Simulation summary

| crystal | functional | remark | electronic reaction energy [eV] | reaction free energy with each gas at 1 bar (200 °C) [eV] | reaction free energy with each gas at 1 bar (300 °C) [eV] | reaction free energy with each gas at 1 bar (400 °C) [eV] |
|---|---|---|---|---|---|---|
| reaction MoCl4(g) + 2 H2O(g) → Mo(s) + O2(g) + 4 HCl(g) | optB88-vdW//rev-vdW-DF2 | this method missed its lab check, putting depositions too far uphill | 5.57 | 4.12 | 3.90 | 3.67 |
| RuCl4(g) + 4/3 SiH3CH3(g) → Ru(s) + 4/3 SiCl3CH3(g) + 2 H2(g) | rev-vdW-DF2 | this method missed its lab check, putting depositions too far uphill | -5.41 | -5.75 | -5.81 | -5.88 |
| reaction Ir(CH2CHCHCH2)Cp(g) + 5/4 NH3(g) → Ir(s) + 3/4 CpH(g) + CH2CHCHCH2(g) + 5/4 HCN(g) + 3/2 H2(g) | optB88-vdW//rev-vdW-DF2 | this method missed its lab check, putting depositions too far uphill | 1.65 | -0.45 | -0.80 | -1.16 |
| reaction Rh(CH2CHCHCH2)Cp(g) + 5/11 (CH3)3CNH2(g) → Rh(s) + 57/22 CH2CHCHCH2(g) + 5/11 HCN(g) | RPBE//rev-vdW-DF2 | this method missed its lab check, putting depositions too far uphill | 1.30 | -0.32 | -0.63 | -0.93 |